{"compound": "Rh5Ge3", "space_group": "Pbam", "system": "(100) surface, 8.1 Å film", "method": "DFT-r2SCAN", "near-Fermi-level density of states (DOS, window half-width ≈ 0.2 eV) [states/eV per atom]": 0.721}
{"compound": "MgZnGaAl2", "space_group": "I4mm", "system": "Li substituting for Mg, 1 in 5", "method": "PET-MAD-S 1.6 (machine-learned potential)", "energy of substitution [eV]": -0.43}
{"compound": "hexagonal TiIrGe", "space_group": "P6̄2c", "system": "antimony-on-germanium substitution, 1/12 substitution", "method": "r2SCAN+SOC", "remark": "doubtful: it includes the strain energy of another functional's geometry", "energy of substitution [eV]": 0.64}
{"compound": "orthorhombic ZrW₂MoS₈", "space_group": "Pmm2", "method": "rev-vdW-DF2", "heat of formation [eV per atom]": -1.05}
{"compound": "CaF2-type nickel disilicide(311) surface", "system": "9.8 Å thick layer", "method": "DFT-r2SCAN", "surface energy σ [J/m^2]": 1.46}
{"compound": "monoclinic Hf₃TiZr₈N₄", "space_group": "C2/m", "method": "DFT-r2SCAN", "near-Fermi-level density of states (DOS, window half-width ≈ 0.4 eV) [states/eV per atom]": 0.559, "alloy formation enthalpy from the Immm parent compounds HfZr₂N and TiZr₂N [meV/atom]": 6.956}
{"compound": "AgCoCl3", "system": "neutral Cl vacancy (site 1 of 3) in a sheet, 20-atom cell", "method": "DFT-HSE06", "remark": "not the ground state; doubtful: the run may have ended in a false, metastable or unconverged electronic or spin state", "CBM depth below vacuum [eV]": 4.64}
{"compound": "NpSb2", "space_group": "Cmce", "method": "DFT-r2SCAN", "net magnetization [μB per atom]": 1.24}
{"compound": "tetragonal SrHfPd₂", "space_group": "P4/mmm", "system": "neutral antisite strontium on the palladium sublattice, 32-atom supercell", "method": "DFT-r2SCAN", "average nearest-neighbor outward relaxation at the defect site [Å]": 0.059, "largest displacement of a host atom [Å]": 0.281}
{"compound": "Ba2TlNbO6", "space_group": "I4/m", "system": "Hg substituting for Tl, 1 in 4", "method": "DFT-r2SCAN", "lattice parameter a [Å]": 5.908, "c lattice constant [Å]": 8.573, "⟨d⟩ from the doped site to its 6 NNs [Å]": 2.267, "lattice volume change on a per-atom basis [%]": 0.051}
{"compound": "Zr4Ru7Si6", "space_group": "Im-3m", "system": "neutral Si-on-Ru antisite (12-fold site), 34-atom cell", "method": "optB88-vdW", "near-Fermi-level density of states (DOS, window half-width ≈ 0.4 eV) [states/eV per atom]": 0.518}
{"compound": "Ca4Pd3Zn", "space_group": "Pmm2", "method": "OFR2", "near-Fermi-level density of states (DOS, window half-width ≈ 0.4 eV) [states/eV per atom]": 0.451}
{"compound": "GaAlBAs3", "space_group": "Imm2", "system": "(100) surface, 11.3 Å film", "method": "HSE03", "CBM depth below vacuum [eV]": 4.58}
{"compound": "CsB3H8", "space_group": "Cmcm", "system": "neutral B vacancy (5-fold site), 72-atom cell", "method": "DFT-PBEsol", "largest displacement of a host atom [Å]": 2.125}
{"compound": "GdS2", "space_group": "P21/c", "system": "(001) surface, 11.6 Å film", "method": "DFT-HSE06", "VBM depth below vacuum [eV]": 5.58}
{"compound": "Fischer's salt (K₃CoN₆O₁₂)", "system": "neutral interstitial hydrogen atom, 44-atom supercell", "method": "DFT (LDA)", "total spin moment m_s of the cell [Bohr magnetons]": 1, "largest on-site spin moment [Bohr magnetons]": 0.432}
{"compound": "tetragonal PtPd₆Ag", "space_group": "P4/mmm", "system": "neutral antisite platinum on the palladium sublattice (next to 2 Ag, 8 Pd and 2 Pt), 32-atom supercell", "method": "DFT-r2SCAN", "near-Fermi-level density of states (DOS, window half-width ≈ 0.4 eV) [states/eV per atom]": 1.416}
{"compound": "monoclinic beryllium diphosphide (BeP₂)", "space_group": "C2/c", "system": "magnesium-on-phosphorus substitution (site 2 of 5), 1/32 substitution", "method": "r2SCAN+rVV10", "energy of substitution [eV]": 2.66}
{"compound": "hexagonal Nb₄ZnSnC₂", "space_group": "P6̄m2", "system": "neutral antisite zinc on the tin sublattice, 32-atom supercell", "method": "PBEsol+DMFT", "maximum dynamically screened moment of a d shell in the paramagnetic state [Bohr magnetons]": 0.091, "highest instantaneous on-site magnetic moment of the d electrons [Bohr magnetons]": 1.714}
{"compound": "triclinic Cs₂CuNiAs₂", "space_group": "P1", "method": "DFT-PBEsol", "volume per atom [Å³/atom]": 29.4}
{"compound": "K2VCl3F", "space_group": "Immm", "method": "PBEsol+SOC", "remark": "not the ground state", "largest on-site spin moment [Bohr magnetons]": 2.607, "maximum absolute local orbital moment [Bohr magnetons]": 0.052}
{"compound": "hexagonal YScPd(101̄0) surface", "space_group": "P6̄2m", "system": "12.2 Å thick layer", "method": "DFT-HSE06", "near-Fermi-level density of states (DOS, window half-width ≈ 0.2 eV) [states/eV per atom]": 0.870}
{"compound": "tetragonal Cu₃AsS₄", "space_group": "I4̄2m", "system": "mercury-on-copper substitution (site 1 of 2), 1/15 substitution", "method": "r2SCAN+rVV10", "energy of substitution [eV]": 1.08}
{"compound": "tetragonal ScRhGa₅", "space_group": "P4/mmm", "system": "palladium-on-rhodium substitution, 1/4 substitution", "method": "DFT-r2SCAN", "energy of substitution [eV]": 0.57}